Simulation summary

Q: What does LDA give for the (10-10) surface of hexagonal FeGe (P6/mmm) (10.0 Å film)?
A: The density of states within about 0.2 eV of the Fermi level is 0.764 states/eV per atom, the spin polarisation near the Fermi level is -40.01 % and the largest spin moment on one atom is 1.959 μB.

Q: What does revPBE give for beta-WP2?
A: The density of states within about 0.2 eV of the Fermi level is 0.180 states/eV per atom.

Q: What does rev-vdW-DF2 give for the (001) surface of Cr (Im-3m) (7.0 Å film) (remark: doubtful)?
A: The density of states within about 0.2 eV of the Fermi level is 1.742 states/eV per atom.

Q: What does r2SCAN give for YSn3 (No. 221) (remark: doubtful)?
A: The density of states within about 0.2 eV of the Fermi level is 0.443 states/eV per atom.

Task: estimate the r2SCAN result for hcp Ti(0001) (11.5 Å film).
Answer: density of states within about 0.2 eV of the Fermi level 1.286 states/eV per atom

Task: estimate the SCAN result for PtNiAl2(100) (No. 31) (8.3 Å film).
Answer: density of states within about 0.2 eV of the Fermi level 0.432 states/eV per atom

Task: estimate the PBEsol result for Al2Ru (No. 225).
Answer: density of states within about 0.2 eV of the Fermi level 0.396 states/eV per atom and mean Fermi velocity 7.833 10⁵ m/s

Q: What does PBEsol give for FeMoSi2 (No. 4)?
A: The density of states within about 0.2 eV of the Fermi level is 0.778 states/eV per atom, the spin polarisation near the Fermi level is 3.92 % and the largest spin moment on one atom is 0.263 μB.